Computed values

Within HISS, substitutional N at the O site in amorphous InGaZnO4 quenched at 3 K/ps (mean of the values at the individual sites) (remark: a learned potential made the glass; not checked against measurements, and a related check on crystals missed; a single hole may be bound too weakly) is found to have a donor ionization energy (+1/0) of 1.48 eV, an E_CBM - E(0/-1) of 1.25 eV, an E(+1/0) - E_VBM of 2.04 eV and an acceptor ionization energy (0/-1) of 2.27 eV.